DFT results

Within PBE, a (10$\bar{1}$0)-oriented surface of trigonal AlGa$_5$N$_6$ (space group #157) (film 4.8 angstroms in thickness) is found to have a calculated energy band gap of 1.3 eV.
Within PBEsol, a (10$\bar{1}$0)-oriented surface of L11 CuNi (film 4.3 angstroms in thickness) is found to have a vacuum work function of 4.9 eV.